First-principles data

RPBE on r2SCAN geometries run on ZrB₂ (P6/mmm), one extra Fe atom, having replaced one B by kick-out, that B pushed off its site finished: local magnetic moment on Fe = 0.67 Bohr magnetons